Computed values

MACE-MPA-0 (machine-learned potential) gives S substituting for N (next to 6 Y) in Y2Sc2AlN5 (R3m) (1 in 15) a substitution energy of 0.73 eV.